Relaxed structures from a DFT study of Al substituting for Ti at the coincidence interface of C54 TiSi2(001) with N-terminated wurtzite AlN(000-1)

They can include metastable forms and reference structures, such as a clean host or a free molecule. Learned potentials proposed many of the starting structures, and made any amorphous part.

A periodic cell (Al37N36Si54Ti26), relaxed in r2SCAN with the first 30 atoms held:
153
Lattice="9.5153 0 0 4.7153 8.2648 0 1.3035 1.5472 25.1302" pbc="T T T"
N 5.257 5.02 20.749
N 11.582 5.033 20.733
N 3.676 2.253 20.753
N 8.428 5.037 20.828
N 9.986 7.765 20.846
N 6.824 7.767 20.883
N 6.841 2.275 20.965
N 10.032 2.282 20.958
N 13.161 7.754 20.977
Al 5.184 3.232 21.401
Al 11.701 3.245 21.384
Al 13.188 5.826 21.388
Al 6.824 5.908 21.403
Al 10.04 5.924 21.361
Al 8.422 8.72 21.412
Al 8.44 3.239 21.493
Al 11.546 8.679 21.51
Al 14.779 8.69 21.547
Si 3.765 4.089 23.588
Si 6.241 5.48 23.874
Si 10.752 5.456 23.879
Si 8.463 9.466 23.87
Ti 6.246 2.646 23.952
Ti 10.914 2.659 24.007
Si 8.569 3.918 23.984
Ti 8.534 6.824 24.014
Ti 13.298 6.858 23.999
Si 6.066 8.249 24.015
Si 11.073 8.272 23.987
Si 13.356 9.537 24.123
Ti 10.842 3.187 0.84
Si 3.644 1.796 0.896
Si 3.735 4.585 0.946
Ti 8.423 7.319 0.939
Si 6.101 0.446 0.999
Si 1.395 0.457 0.95
Si 8.444 1.792 1.001
Ti 6.074 3.194 0.952
Si 8.494 4.587 0.959
Si 6.01 5.932 0.983
Si 10.791 5.927 0.993
Ti 13.199 7.317 1.09
Si 3.757 0.471 3.074
Si 8.501 0.47 3.146
Si 1.294 1.816 3.063
Si 6.051 1.803 3.111
Ti 3.714 3.176 3.085
Ti 8.454 3.204 3.11
Si 10.879 4.547 3.067
Si 6.11 4.586 3.11
Si 3.664 5.889 3.141
Si 8.407 5.94 3.099
Ti 6.056 7.334 3.106
Ti 10.824 7.315 3.125
Ti 2.525 1.129 5.216
Ti 7.282 1.138 5.243
Si 4.932 2.529 5.25
Si 9.688 2.506 5.221
Si 2.476 3.843 5.214
Si 7.241 3.883 5.237
Ti 9.648 5.251 5.207
Si 12.047 6.637 5.234
Si 7.293 6.665 5.236
Si 4.844 7.998 5.245
Si 9.583 8.014 5.236
Ti 4.888 5.253 5.259
Si 9.662 3.876 7.347
Ti 12.089 5.229 7.343
Si 9.649 6.642 7.326
Ti 4.892 1.131 7.413
Ti 9.683 1.121 7.382
Si 2.59 2.537 7.361
Si 7.266 2.53 7.352
Si 4.854 3.841 7.404
Ti 7.251 5.288 7.387
Si 4.9 6.682 7.399
Si 7.223 8.005 7.374
Si 12.035 7.992 7.355
Si 10.878 5.917 9.343
Si 8.395 1.874 9.389
Si 10.83 8.494 9.405
Ti 10.781 3.112 9.525
Si 8.592 4.657 9.45
Si 6.026 6.076 9.538
Si 3.592 1.879 9.624
Ti 6.205 3.389 9.555
Si 3.818 4.545 9.649
Ti 8.426 7.309 9.552
Ti 13.145 7.364 9.643
Si 6.073 8.604 9.573
Si 9.624 0.863 11.535
Ti 8.466 3.23 11.53
Si 7.295 5.547 11.527
Ti 9.852 5.783 11.529
Si 8.962 8.767 11.646
Si 5.388 2.639 11.727
Si 12.596 5.818 11.667
Al 11.786 8.924 11.663
Si 11.406 3.715 11.791
N 6.788 5.921 13.336
N 5.241 8.709 13.342
N 3.648 5.923 13.432
N 8.422 8.703 13.416
N 5.26 3.122 13.478
N 2.09 3.203 13.524
N 8.426 3.166 13.61
N 9.969 5.986 13.624
N 11.622 8.663 13.566
Al 5.241 5 13.945
Al 6.813 7.756 13.89
Al 3.655 2.252 14.039
Al 10.001 2.253 14.036
Al 8.406 5.007 14.002
Al 13.204 7.76 14.016
Al 6.893 2.226 14.094
Al 11.544 5.065 14.077
Al 10.024 7.78 14.078
N 6.814 7.771 15.832
N 10.029 2.239 15.934
N 3.668 2.256 15.924
N 5.247 5.005 15.864
N 8.392 5.018 15.931
N 13.196 7.767 15.916
N 6.847 2.249 15.973
N 11.597 5.022 15.96
N 9.995 7.803 15.964
Al 5.268 3.174 16.479
Al 8.434 3.181 16.49
Al 11.594 3.175 16.487
Al 3.677 5.942 16.477
Al 6.826 5.945 16.454
Al 9.978 5.949 16.457
Al 5.248 8.683 16.508
Al 8.389 8.681 16.48
Al 11.598 8.688 16.519
N 5.275 3.178 18.369
N 8.44 3.175 18.416
N 11.593 3.175 18.373
N 9.994 5.948 18.354
N 6.832 5.955 18.352
N 13.189 5.957 18.365
N 8.391 8.68 18.37
N 11.598 8.692 18.434
N 14.751 8.693 18.424
Al 3.676 2.257 18.894
Al 5.258 5.022 18.894
Al 8.421 5.027 18.924
Al 11.587 5.028 18.867
Al 9.99 7.77 18.939
Al 6.854 2.267 18.998
Al 10.027 2.266 19.006
Al 6.821 7.77 18.98
Al 13.176 7.766 19.02

A periodic cell (Al37N36Si54Ti26), relaxed in r2SCAN with the first 30 atoms held:
153
Lattice="9.5153 0 0 4.7153 8.2648 0 1.3035 1.5472 25.1302" pbc="T T T"
N 5.257 5.02 20.749
N 11.582 5.033 20.733
N 3.676 2.253 20.753
N 8.428 5.037 20.828
N 9.986 7.765 20.846
N 6.824 7.767 20.883
N 6.841 2.275 20.965
N 10.032 2.282 20.958
N 13.161 7.754 20.977
Al 5.184 3.232 21.401
Al 11.701 3.245 21.384
Al 13.188 5.826 21.388
Al 6.824 5.908 21.403
Al 10.04 5.924 21.361
Al 8.422 8.72 21.412
Al 8.44 3.239 21.493
Al 11.546 8.679 21.51
Al 14.779 8.69 21.547
Si 3.765 4.089 23.588
Si 6.241 5.48 23.874
Si 10.752 5.456 23.879
Si 8.463 9.466 23.87
Ti 6.246 2.646 23.952
Ti 10.914 2.659 24.007
Si 8.569 3.918 23.984
Ti 8.534 6.824 24.014
Ti 13.298 6.858 23.999
Si 6.066 8.249 24.015
Si 11.073 8.272 23.987
Si 13.356 9.537 24.123
Ti 10.829 3.179 0.845
Si 3.632 1.787 0.893
Ti 6.062 3.186 0.946
Si 3.723 4.576 0.946
Ti 8.412 7.31 0.938
Si 1.385 0.448 0.953
Si 6.088 0.436 0.996
Si 8.433 1.784 0.998
Si 8.482 4.578 0.961
Si 6.001 5.924 0.98
Si 10.777 5.917 0.993
Ti 13.187 7.307 1.09
Si 3.724 0.463 3.075
Si 8.477 0.461 3.144
Si 1.265 1.803 3.07
Si 6.019 1.796 3.096
Ti 3.675 3.171 3.083
Ti 8.427 3.192 3.11
Si 10.845 4.54 3.08
Si 6.079 4.572 3.103
Si 3.631 5.88 3.14
Si 8.382 5.93 3.099
Ti 6.026 7.321 3.105
Ti 10.799 7.304 3.123
Ti 2.492 1.121 5.231
Ti 7.243 1.124 5.226
Si 4.899 2.531 5.221
Si 9.652 2.491 5.224
Si 2.443 3.846 5.24
Si 7.204 3.865 5.231
Ti 4.854 5.244 5.246
Ti 9.608 5.238 5.22
Si 7.254 6.642 5.231
Si 4.806 7.976 5.248
Si 9.552 7.997 5.212
Si 12.016 6.62 5.251
Ti 4.793 1.136 7.331
Si 9.61 3.848 7.343
Si 9.564 6.647 7.343
Si 11.954 7.993 7.333
Ti 9.627 1.092 7.384
Si 2.512 2.534 7.394
Si 7.222 2.498 7.355
Si 4.776 3.829 7.375
Ti 11.997 5.236 7.419
Ti 7.191 5.258 7.376
Si 4.854 6.643 7.387
Si 7.172 7.964 7.387
Si 10.722 8.723 9.329
Si 8.484 4.522 9.387
Si 10.756 6.11 9.407
Si 8.295 1.723 9.451
Ti 6.103 3.288 9.52
Si 6.044 8.575 9.547
Si 3.532 1.798 9.616
Ti 10.674 3.016 9.564
Si 6.009 6.045 9.563
Ti 8.448 7.285 9.633
Ti 13.16 7.331 9.556
Si 3.756 4.468 9.675
Si 9.592 0.839 11.541
Ti 8.393 3.141 11.528
Si 7.28 5.528 11.524
Ti 11.75 8.851 11.514
Si 11.519 3.726 11.734
Al 9.817 5.721 11.682
Si 12.654 5.881 11.67
Si 9.033 8.838 11.658
Si 5.525 2.638 11.794
N 6.843 5.916 13.339
N 5.292 8.711 13.348
N 3.682 5.936 13.434
N 8.452 8.717 13.423
N 2.118 3.236 13.484
N 5.275 3.159 13.514
N 8.472 3.177 13.612
N 9.982 5.962 13.592
N 11.641 8.628 13.602
Al 6.853 7.766 13.89
Al 3.68 2.271 14.036
Al 10.041 2.259 14.022
Al 5.273 5.013 13.961
Al 13.238 7.779 14.014
Al 6.925 2.203 14.051
Al 8.422 4.992 14.051
Al 11.586 5.071 14.087
Al 10.044 7.778 14.072
N 6.839 7.77 15.835
N 10.057 2.244 15.925
N 3.683 2.263 15.922
N 5.269 5.019 15.874
N 13.226 7.769 15.921
N 6.87 2.251 15.954
N 8.415 5.019 15.952
N 11.614 5.03 15.961
N 10.006 7.789 15.963
Al 2.098 3.178 16.492
Al 5.293 3.175 16.466
Al 8.452 3.17 16.487
Al 3.699 5.952 16.483
Al 6.844 5.952 16.467
Al 9.997 5.951 16.479
Al 5.273 8.686 16.505
Al 8.408 8.683 16.476
Al 11.616 8.688 16.497
N 5.287 3.178 18.362
N 8.451 3.173 18.414
N 11.604 3.178 18.375
N 10.006 5.948 18.365
N 6.844 5.957 18.36
N 13.199 5.958 18.369
N 8.403 8.683 18.369
N 11.608 8.693 18.424
N 14.764 8.696 18.423
Al 3.689 2.259 18.893
Al 5.267 5.021 18.893
Al 8.43 5.025 18.926
Al 11.599 5.029 18.872
Al 10.001 7.774 18.939
Al 6.863 2.265 18.993
Al 10.037 2.267 19.007
Al 6.832 7.773 18.981
Al 13.184 7.77 19.016

A periodic cell (Al37N36Si54Ti26), relaxed in r2SCAN with the first 30 atoms held:
153
Lattice="9.5153 0 0 4.7153 8.2648 0 1.3035 1.5472 25.1302" pbc="T T T"
N 5.257 5.02 20.749
N 11.582 5.033 20.733
N 3.676 2.253 20.753
N 8.428 5.037 20.828
N 9.986 7.765 20.846
N 6.824 7.767 20.883
N 6.841 2.275 20.965
N 10.032 2.282 20.958
N 13.161 7.754 20.977
Al 5.184 3.232 21.401
Al 11.701 3.245 21.384
Al 13.188 5.826 21.388
Al 6.824 5.908 21.403
Al 10.04 5.924 21.361
Al 8.422 8.72 21.412
Al 8.44 3.239 21.493
Al 11.546 8.679 21.51
Al 14.779 8.69 21.547
Si 3.765 4.089 23.588
Si 6.241 5.48 23.874
Si 10.752 5.456 23.879
Si 8.463 9.466 23.87
Ti 6.246 2.646 23.952
Ti 10.914 2.659 24.007
Si 8.569 3.918 23.984
Ti 8.534 6.824 24.014
Ti 13.298 6.858 23.999
Si 6.066 8.249 24.015
Si 11.073 8.272 23.987
Si 13.356 9.537 24.123
Ti 10.834 3.181 0.843
Si 3.638 1.792 0.892
Si 3.728 4.58 0.944
Ti 8.418 7.315 0.94
Si 1.389 0.45 0.955
Si 6.094 0.442 0.995
Si 8.439 1.786 1.002
Ti 6.069 3.191 0.951
Si 8.487 4.582 0.962
Si 6.007 5.931 0.984
Si 10.783 5.92 0.992
Ti 13.192 7.311 1.091
Si 3.741 0.468 3.079
Si 8.49 0.461 3.148
Si 1.282 1.807 3.071
Si 6.032 1.798 3.1
Ti 3.695 3.172 3.08
Ti 8.442 3.196 3.114
Si 10.867 4.542 3.073
Si 6.094 4.579 3.11
Si 3.648 5.883 3.144
Si 8.396 5.937 3.101
Ti 6.042 7.326 3.113
Ti 10.812 7.309 3.117
Ti 2.507 1.125 5.233
Ti 7.258 1.133 5.23
Si 4.916 2.538 5.233
Si 9.68 2.496 5.233
Si 2.461 3.834 5.229
Si 7.217 3.875 5.243
Ti 9.634 5.239 5.211
Si 7.277 6.647 5.243
Si 12.03 6.637 5.235
Si 9.57 7.994 5.217
Ti 4.876 5.246 5.259
Si 4.822 7.991 5.256
Si 9.613 6.625 7.333
Si 11.991 8.01 7.34
Ti 4.821 1.131 7.354
Ti 9.654 1.116 7.409
Si 2.565 2.546 7.406
Si 7.255 2.512 7.364
Si 4.806 3.819 7.408
Si 9.636 3.863 7.362
Ti 12.066 5.238 7.369
Ti 7.231 5.26 7.405
Si 4.88 6.662 7.39
Si 7.205 7.98 7.38
Si 10.736 8.739 9.344
Si 10.852 5.905 9.355
Si 8.299 1.767 9.454
Si 8.579 4.593 9.455
Ti 10.725 3.095 9.591
Ti 6.166 3.292 9.584
Si 6 6.025 9.584
Ti 8.409 7.263 9.55
Ti 13.184 7.366 9.551
Si 6.083 8.614 9.595
Si 3.591 1.791 9.707
Si 3.783 4.571 9.746
Si 9.583 0.777 11.545
Si 7.311 5.578 11.542
Ti 9.865 5.814 11.543
Ti 11.734 8.803 11.519
Al 8.425 3.18 11.623
Si 5.373 2.527 11.741
Si 11.565 3.802 11.743
Si 12.551 6.013 11.703
Si 9.067 8.61 11.687
N 6.804 5.899 13.338
N 5.278 8.733 13.343
N 8.432 8.678 13.436
N 5.248 3.125 13.465
N 2.129 3.23 13.478
N 3.66 5.966 13.45
N 8.445 3.173 13.553
N 11.65 8.685 13.641
N 9.968 5.938 13.671
Al 5.231 4.998 13.937
Al 6.835 7.755 13.901
Al 3.663 2.236 14.033
Al 10.04 2.28 14.022
Al 8.41 5.005 14.048
Al 13.223 7.8 14.034
Al 6.892 2.228 14.081
Al 11.567 5.072 14.086
Al 10.061 7.763 14.056
N 6.82 7.764 15.839
N 3.674 2.251 15.921
N 10.04 2.252 15.919
N 5.251 5.006 15.861
N 13.219 7.773 15.936
N 6.86 2.268 15.968
N 8.391 5.004 15.953
N 11.614 5.019 15.969
N 10.004 7.793 15.964
Al 2.093 3.176 16.491
Al 5.274 3.176 16.474
Al 8.44 3.175 16.51
Al 3.689 5.948 16.48
Al 6.824 5.941 16.462
Al 9.989 5.947 16.451
Al 5.263 8.689 16.511
Al 8.403 8.672 16.472
Al 11.604 8.692 16.494
N 5.278 3.178 18.367
N 8.447 3.172 18.426
N 11.598 3.173 18.375
N 9.998 5.945 18.354
N 6.834 5.954 18.358
N 13.194 5.957 18.369
N 8.397 8.679 18.368
N 11.602 8.695 18.426
N 14.76 8.699 18.427
Al 3.681 2.254 18.892
Al 5.26 5.021 18.894
Al 8.426 5.028 18.923
Al 11.592 5.029 18.865
Al 9.997 7.77 18.931
Al 6.855 2.264 18.995
Al 10.034 2.266 19.011
Al 6.827 7.771 18.979
Al 13.179 7.77 19.012

A periodic cell (Al37N36Si54Ti26), relaxed in r2SCAN with the first 30 atoms held:
153
Lattice="9.5153 0 0 4.7153 8.2648 0 1.3035 1.5472 25.1302" pbc="T T T"
N 5.257 5.02 20.749
N 11.582 5.033 20.733
N 3.676 2.253 20.753
N 8.428 5.037 20.828
N 9.986 7.765 20.846
N 6.824 7.767 20.883
N 6.841 2.275 20.965
N 10.032 2.282 20.958
N 13.161 7.754 20.977
Al 5.184 3.232 21.401
Al 11.701 3.245 21.384
Al 13.188 5.826 21.388
Al 6.824 5.908 21.403
Al 10.04 5.924 21.361
Al 8.422 8.72 21.412
Al 8.44 3.239 21.493
Al 11.546 8.679 21.51
Al 14.779 8.69 21.547
Si 3.765 4.089 23.588
Si 6.241 5.48 23.874
Si 10.752 5.456 23.879
Si 8.463 9.466 23.87
Ti 6.246 2.646 23.952
Ti 10.914 2.659 24.007
Si 8.569 3.918 23.984
Ti 8.534 6.824 24.014
Ti 13.298 6.858 23.999
Si 6.066 8.249 24.015
Si 11.073 8.272 23.987
Si 13.356 9.537 24.123
Ti 10.852 3.22 0.841
Si 1.406 0.492 0.947
Si 3.653 1.834 0.89
Ti 6.089 3.232 0.94
Si 3.748 4.615 0.938
Ti 8.437 7.355 0.937
Si 6.11 0.483 0.988
Si 8.457 1.833 0.994
Si 8.507 4.62 0.958
Si 6.026 5.969 0.976
Si 10.802 5.959 0.99
Ti 13.212 7.353 1.084
Si 3.76 0.522 3.068
Si 8.507 0.515 3.126
Si 6.046 1.849 3.09
Si 1.303 1.859 3.068
Ti 3.713 3.227 3.079
Ti 8.461 3.242 3.112
Si 6.12 4.628 3.095
Si 10.882 4.591 3.074
Si 3.667 5.93 3.129
Si 8.419 5.983 3.1
Ti 6.067 7.375 3.094
Ti 10.83 7.357 3.107
Ti 2.543 1.198 5.228
Ti 7.301 1.219 5.21
Si 4.955 2.621 5.21
Si 9.711 2.578 5.231
Si 2.495 3.926 5.234
Si 7.255 3.96 5.228
Ti 4.904 5.324 5.237
Ti 9.667 5.325 5.222
Si 7.303 6.729 5.233
Si 12.076 6.719 5.216
Si 4.855 8.076 5.223
Si 9.607 8.072 5.209
Ti 4.86 1.233 7.314
Si 4.997 6.759 7.306
Si 11.948 8.088 7.278
Ti 9.709 1.18 7.39
Si 2.603 2.627 7.378
Si 7.276 2.592 7.355
Si 4.837 3.931 7.4
Si 9.671 3.962 7.364
Ti 7.261 5.347 7.39
Ti 12.085 5.351 7.379
Si 9.656 6.73 7.35
Si 7.229 8.062 7.404
Si 5.934 0.656 9.336
Si 8.371 1.871 9.423
Si 10.83 6.041 9.392
Ti 10.777 3.133 9.527
Si 8.569 4.654 9.488
Al 13.308 7.399 9.475
Ti 6.17 3.373 9.553
Si 6.117 6.076 9.558
Ti 8.481 7.353 9.589
Si 6.204 8.723 9.648
Si 3.774 4.577 9.697
Si 3.643 1.965 9.802
Ti 11.731 8.573 11.461
Si 9.636 0.831 11.617
Ti 8.44 3.167 11.571
Si 7.289 5.524 11.585
Ti 9.863 5.735 11.61
Si 12.512 5.892 11.69
Si 9.043 8.651 11.717
Si 5.527 2.483 11.758
Si 11.271 3.635 11.849
N 3.652 5.867 13.439
N 6.783 5.882 13.367
N 5.274 8.669 13.389
N 2.091 3.147 13.547
N 5.255 3.069 13.47
N 8.434 8.654 13.452
N 8.422 3.119 13.639
N 11.631 8.596 13.623
N 9.952 5.912 13.694
Al 5.232 4.941 13.95
Al 6.83 7.719 13.931
Al 13.208 7.715 14.018
Al 6.893 2.145 14.083
Al 3.664 2.204 14.051
Al 9.999 2.21 14.072
Al 8.393 4.951 14.051
Al 11.551 5.016 14.094
Al 10.047 7.725 14.093
N 3.671 2.222 15.937
N 5.249 4.967 15.872
N 6.822 7.735 15.862
N 13.21 7.728 15.931
N 6.846 2.213 15.978
N 10.029 2.207 15.962
N 8.383 4.976 15.966
N 11.604 4.984 15.978
N 9.994 7.762 15.987
Al 2.083 3.142 16.5
Al 5.273 3.139 16.482
Al 8.426 3.141 16.504
Al 3.682 5.908 16.484
Al 6.821 5.91 16.471
Al 9.979 5.912 16.46
Al 5.252 8.648 16.521
Al 8.397 8.647 16.491
Al 11.602 8.651 16.51
N 5.277 3.159 18.375
N 8.439 3.153 18.429
N 11.595 3.155 18.384
N 6.83 5.936 18.366
N 9.995 5.926 18.362
N 13.191 5.936 18.373
N 8.394 8.663 18.382
N 11.602 8.672 18.436
N 14.753 8.674 18.436
Al 3.679 2.24 18.895
Al 5.257 5.003 18.895
Al 8.421 5.009 18.922
Al 11.588 5.011 18.866
Al 9.993 7.752 18.934
Al 6.853 2.246 18.995
Al 10.028 2.249 19.006
Al 13.176 7.749 19.016
Al 6.823 7.754 18.981

A periodic cell (Al37N36Si54Ti26), relaxed in r2SCAN with the first 30 atoms held:
153
Lattice="9.5153 0 0 4.7153 8.2648 0 1.3035 1.5472 25.1302" pbc="T T T"
N 5.257 5.02 20.749
N 11.582 5.033 20.733
N 3.676 2.253 20.753
N 8.428 5.037 20.828
N 9.986 7.765 20.846
N 6.824 7.767 20.883
N 6.841 2.275 20.965
N 10.032 2.282 20.958
N 13.161 7.754 20.977
Al 5.184 3.232 21.401
Al 11.701 3.245 21.384
Al 13.188 5.826 21.388
Al 6.824 5.908 21.403
Al 10.04 5.924 21.361
Al 8.422 8.72 21.412
Al 8.44 3.239 21.493
Al 11.546 8.679 21.51
Al 14.779 8.69 21.547
Si 3.765 4.089 23.588
Si 6.241 5.48 23.874
Si 10.752 5.456 23.879
Si 8.463 9.466 23.87
Ti 6.246 2.646 23.952
Ti 10.914 2.659 24.007
Si 8.569 3.918 23.984
Ti 8.534 6.824 24.014
Ti 13.298 6.858 23.999
Si 6.066 8.249 24.015
Si 11.073 8.272 23.987
Si 13.356 9.537 24.123
Ti 10.821 3.153 0.833
Si 1.376 0.422 0.947
Si 3.624 1.767 0.883
Ti 6.054 3.159 0.948
Si 3.715 4.547 0.941
Ti 8.403 7.283 0.932
Si 6.078 0.411 0.992
Si 8.425 1.758 0.999
Si 8.473 4.546 0.955
Si 5.994 5.895 0.977
Si 10.771 5.89 0.984
Ti 13.178 7.28 1.088
Si 3.728 0.43 3.062
Si 8.472 0.427 3.146
Si 1.262 1.771 3.055
Si 6.023 1.76 3.1
Ti 3.683 3.129 3.077
Ti 8.427 3.162 3.111
Si 6.078 4.538 3.108
Si 10.858 4.504 3.059
Si 3.636 5.838 3.133
Si 8.383 5.896 3.08
Ti 6.021 7.289 3.093
Ti 10.801 7.271 3.105
Ti 2.487 1.062 5.207
Ti 7.233 1.064 5.24
Si 9.648 2.427 5.216
Si 4.89 2.462 5.237
Si 2.43 3.77 5.202
Si 7.193 3.809 5.241
Ti 9.6 5.172 5.188
Si 7.252 6.58 5.209
Si 12.001 6.575 5.226
Si 4.805 7.927 5.245
Si 9.533 7.927 5.195
Ti 4.847 5.19 5.257
Si 9.617 3.803 7.343
Ti 12.031 5.153 7.327
Si 9.654 6.565 7.269
Si 7.108 7.902 7.298
Ti 4.809 1.034 7.366
Ti 9.634 1.047 7.391
Si 7.226 2.427 7.372
Si 2.54 2.455 7.385
Si 4.781 3.755 7.383
Ti 7.182 5.212 7.387
Si 4.861 6.605 7.41
Si 11.959 7.922 7.355
Si 10.943 5.754 9.346
Si 8.524 4.524 9.419
Si 10.78 8.636 9.373
Si 8.326 1.741 9.486
Ti 10.721 3.029 9.547
Ti 6.121 3.282 9.527
Al 8.299 7.249 9.495
Si 5.888 5.942 9.621
Ti 13.122 7.306 9.597
Si 5.979 8.579 9.569
Si 3.588 1.798 9.662
Si 3.725 4.41 9.841
Ti 9.84 6.025 11.477
Si 9.606 0.852 11.589
Ti 8.442 3.211 11.57
Si 7.236 5.522 11.596
Ti 11.745 8.908 11.588
Si 12.568 5.983 11.727
Si 9.107 8.785 11.674
Si 5.613 2.707 11.838
Si 11.365 3.856 11.767
N 6.798 5.952 13.374
N 5.292 8.745 13.374
N 8.435 8.769 13.421
N 5.265 3.209 13.532
N 2.106 3.284 13.486
N 3.65 5.979 13.467
N 8.477 3.218 13.637
N 9.974 6.018 13.643
N 11.66 8.7 13.662
Al 6.854 7.803 13.914
Al 3.662 2.315 14.034
Al 10.045 2.299 14.045
Al 8.433 5.047 14.036
Al 5.236 5.058 13.993
Al 6.928 2.262 14.091
Al 11.548 5.118 14.107
Al 10.049 7.825 14.065
Al 13.234 7.817 14.051
N 3.676 2.295 15.925
N 10.054 2.272 15.943
N 5.255 5.048 15.9
N 6.836 7.8 15.851
N 13.225 7.798 15.95
N 6.866 2.293 15.982
N 8.405 5.05 15.956
N 11.608 5.055 15.984
N 10.002 7.832 15.973
Al 5.282 3.205 16.479
Al 8.45 3.209 16.496
Al 11.61 3.207 16.502
Al 3.687 5.978 16.5
Al 6.839 5.977 16.472
Al 9.987 5.987 16.468
Al 5.272 8.713 16.521
Al 8.407 8.714 16.48
Al 11.61 8.721 16.501
N 5.281 3.194 18.373
N 8.451 3.192 18.423
N 11.602 3.193 18.384
N 6.84 5.973 18.368
N 10.001 5.967 18.366
N 13.194 5.975 18.384
N 8.4 8.7 18.375
N 11.606 8.711 18.433
N 14.763 8.713 18.436
Al 3.685 2.272 18.895
Al 5.263 5.036 18.894
Al 8.428 5.042 18.924
Al 11.592 5.045 18.869
Al 9.999 7.79 18.935
Al 6.861 2.281 18.99
Al 10.035 2.282 19.008
Al 6.831 7.787 18.981
Al 13.181 7.785 19.017

A periodic cell (Al37N36Si54Ti26), relaxed in r2SCAN with the first 30 atoms held:
153
Lattice="9.5153 0 0 4.7153 8.2648 0 1.3035 1.5472 25.1302" pbc="T T T"
N 5.257 5.02 20.749
N 11.582 5.033 20.733
N 3.676 2.253 20.753
N 8.428 5.037 20.828
N 9.986 7.765 20.846
N 6.824 7.767 20.883
N 6.841 2.275 20.965
N 10.032 2.282 20.958
N 13.161 7.754 20.977
Al 5.184 3.232 21.401
Al 11.701 3.245 21.384
Al 13.188 5.826 21.388
Al 6.824 5.908 21.403
Al 10.04 5.924 21.361
Al 8.422 8.72 21.412
Al 8.44 3.239 21.493
Al 11.546 8.679 21.51
Al 14.779 8.69 21.547
Si 3.765 4.089 23.588
Si 6.241 5.48 23.874
Si 10.752 5.456 23.879
Si 8.463 9.466 23.87
Ti 6.246 2.646 23.952
Ti 10.914 2.659 24.007
Si 8.569 3.918 23.984
Ti 8.534 6.824 24.014
Ti 13.298 6.858 23.999
Si 6.066 8.249 24.015
Si 11.073 8.272 23.987
Si 13.356 9.537 24.123
Ti 10.819 3.151 0.841
Si 3.622 1.761 0.886
Ti 6.052 3.158 0.948
Si 3.713 4.551 0.941
Ti 8.402 7.282 0.939
Si 1.377 0.418 0.955
Si 6.08 0.406 0.995
Si 8.422 1.754 0.999
Si 8.472 4.549 0.961
Si 5.989 5.899 0.981
Si 10.766 5.891 0.989
Ti 13.175 7.279 1.088
Si 3.715 0.428 3.073
Si 8.472 0.426 3.144
Si 1.256 1.768 3.066
Si 6.019 1.756 3.092
Ti 3.674 3.131 3.072
Ti 8.422 3.159 3.109
Si 6.074 4.538 3.106
Si 10.843 4.505 3.066
Si 3.621 5.843 3.137
Si 8.375 5.895 3.097
Ti 6.019 7.285 3.114
Ti 10.791 7.269 3.123
Ti 2.478 1.065 5.229
Ti 7.225 1.065 5.23
Si 9.642 2.433 5.229
Si 4.892 2.454 5.219
Si 2.428 3.768 5.209
Si 7.177 3.804 5.239
Ti 9.59 5.163 5.21
Si 7.24 6.583 5.237
Si 11.996 6.564 5.237
Si 9.539 7.945 5.22
Ti 4.841 5.178 5.252
Si 4.786 7.931 5.252
Si 7.252 2.428 7.344
Si 4.748 3.719 7.326
Si 9.577 6.556 7.3
Ti 4.8 1.046 7.392
Ti 9.589 1.044 7.405
Si 2.517 2.482 7.388
Si 9.554 3.787 7.369
Ti 12.053 5.134 7.358
Ti 7.191 5.212 7.409
Si 4.839 6.57 7.407
Si 7.127 7.925 7.356
Si 11.957 7.935 7.351
Si 10.808 5.821 9.31
Si 10.725 8.41 9.405
Si 8.28 1.656 9.486
Al 6.137 3.438 9.469
Si 8.577 4.641 9.486
Ti 8.355 7.24 9.493
Si 3.39 1.58 9.637
Ti 10.67 3.017 9.588
Si 6 6.104 9.639
Ti 13.141 7.26 9.567
Si 6.005 8.561 9.591
Si 3.554 4.467 9.814
Ti 8.3 3.159 11.543
Ti 9.873 5.979 11.533
Si 9.599 0.839 11.59
Si 7.32 5.663 11.604
Si 9.124 8.718 11.648
Ti 11.775 8.801 11.61
Si 5.6 2.643 11.746
Si 12.542 6.014 11.733
Si 11.377 3.84 11.768
N 6.819 5.987 13.388
N 5.299 8.756 13.372
N 8.456 8.77 13.404
N 5.269 3.201 13.452
N 2.116 3.276 13.478
N 3.663 5.979 13.458
N 8.469 3.215 13.605
N 9.974 6.003 13.678
N 11.667 8.696 13.668
Al 6.868 7.824 13.92
Al 3.676 2.312 14.013
Al 10.04 2.307 14.036
Al 8.428 5.043 14.041
Al 5.256 5.055 13.955
Al 6.921 2.264 14.071
Al 11.561 5.112 14.101
Al 10.053 7.818 14.064
Al 13.249 7.817 14.056
N 3.686 2.296 15.908
N 10.054 2.277 15.934
N 5.263 5.042 15.873
N 6.842 7.809 15.854
N 13.232 7.796 15.95
N 6.864 2.294 15.966
N 8.403 5.04 15.958
N 11.618 5.051 15.979
N 10.006 7.831 15.972
Al 5.285 3.207 16.474
Al 8.448 3.206 16.497
Al 11.617 3.205 16.494
Al 3.696 5.972 16.491
Al 6.841 5.977 16.464
Al 9.991 5.982 16.456
Al 5.277 8.718 16.52
Al 8.415 8.717 16.48
Al 11.612 8.721 16.494
N 5.283 3.195 18.368
N 8.451 3.189 18.422
N 11.605 3.191 18.378
N 6.84 5.974 18.362
N 10.003 5.965 18.359
N 13.199 5.973 18.377
N 8.403 8.702 18.374
N 11.609 8.712 18.428
N 14.765 8.715 18.434
Al 3.687 2.273 18.895
Al 5.266 5.037 18.894
Al 8.43 5.043 18.921
Al 11.595 5.044 18.866
Al 10.002 7.788 18.932
Al 6.861 2.28 18.992
Al 10.037 2.282 19.008
Al 6.833 7.788 18.979
Al 13.183 7.785 19.014
